Simulation summary

Q: What does PBE+D3(BJ) give for a neutral missing Ge atom in a sheet of GeS2 (36-atom cell, S-rich) (remark: doubtful: it includes the strain energy of another functional's geometry)?
A: The defect formation energy is 3.7 eV.

Q: What does GGA-PBEsol give for neutral As on the Al site (next to 3 As and 1 P) in InAl2P2As (space group #156) (54-atom cell, from the pure elements) (remark: doubtful)?
A: The defect formation energy is 2.3 eV.

Task: estimate the GGA-PBEsol result for a neutral O interstitial in Se (space group P3121) (27-atom cell, from the pure elements).
Answer: defect formation energy -0.1 eV

Q: What does RPBE give for a neutral missing C atom in HfWCN (space group #156) (36-atom cell, from the pure elements) (remark: doubtful: it includes the strain energy of another functional's geometry)?
A: The defect formation energy is 2.3 eV.

Task: estimate the GGA-PBEsol result for a neutral missing Ge atom (site 3 of 5) in ordered Ge2.5Si0.5N4 (space group #6) (28-atom cell, from the pure elements).
Answer: defect formation energy 9.5 eV

Task: estimate the GGA-PBE result for a neutral missing O atom (site 1 of 3) in ordered Ge0.75Si0.25O2 (space group #71) (36-atom cell, from the pure elements).
Answer: defect formation energy 4.3 eV

Q: What does GGA-PBE give for neutral W on the Re site in tungsten rhenium oxide WReO6 (space group #123) (32-atom cell, from the pure elements) (remark: doubtful)?
A: The defect formation energy is -2.2 eV.

Q: What does SevenNet-0 (machine-learned potential) give for a neutral missing Ge atom (next to 1 Si and 3 Sn) in ordered Sn0.25Si0.25Ge0.5 (space group #160) (28-atom cell, from the pure elements)?
A: The defect formation energy is 0.5 eV.

Q: What does GGA-PBEsol give for a neutral missing Sb atom (site 4 of 6) in gallium aluminum antimonide GaAl5Sb6 (space group #6) (24-atom cell, from the pure elements) (remark: doubtful)?
A: The defect formation energy is 3.2 eV.

Q: What does PBE+D3(BJ) give for neutral Se on the S site in HfSSe (space group #11) (24-atom cell, from the pure elements)?
A: The defect formation energy is 0.6 eV.

Q: What does GGA-PBE give for a neutral missing Ge atom in WMoGe2Si2 (space group #65) (36-atom cell, from the pure elements)?
A: The defect formation energy is 1.5 eV.

Task: estimate the GGA-PBEsol result for a neutral Cd vacancy in Ag3Cd (space group P63/mmc) (24-atom cell, Ag-rich).
Answer: defect formation energy 0.9 eV